Computed values

Calculations on the (001) facet of ZrMgN₂ [I4₁/amd] with r2SCAN yield a surface energy of 1.30 J m-2.
Calculations on AlHg₂AgTe₄ [I4̄2m] with phonons at Γ and the response to a field (r2SCAN+rVV10) yield a static dielectric constant εs (AMSET input) of 17.2 and an effective polar optical phonon energy of 9 meV.
With r2SCAN, we obtain for Sn₃Zn₂O₈ [P4₃32] a volume of 12.5 Å³ per atom.
With r2SCAN+rVV10, we obtain for GeTe₂ [P3̄m1] a net spin moment of 0.00 μB per atom.
With HSE06, we obtain for CaGe₄O₉ [C2] a calculated energy band gap of 5.18 eV.
Calculations on ZnNa₂SiO₄ [Pc] with HSE06 yield a net spin moment of 0.00 μB per atom.
Calculations on NbCs₃O₄ [Imm2] with HSE06 yield a volume of 27.0 Å³ per atom.
With r2SCAN, we obtain for Cd₂AgTlSe₄ [Cm] a formation energy per atom of -0.49 eV atom⁻¹.